Simulation summary

When mercury incorporated on the aluminum sublattice (Hg_Al) (next to 6 Al and 8 Cu) in CoCu3Al4 (P4/mmm) (1 of 16 replaced) is calculated with SOGGA, the density of states within about 0.4 eV of the Fermi level is 0.287 states/eV per atom, the spin polarisation near the Fermi level is -8.30 %, the net spin moment of the cell is 1.933 μB and the largest spin moment on one atom is 0.517 μB.